Simulation summary

FeNiF<sub>4</sub> (Cmmm); PBEsol; bulk modulus K: 115 GPa
ordered AlAs<sub>0.25</sub>P<sub>0.75</sub> (P-43m); GFN1-xTB (tight binding); bulk modulus K: 70 GPa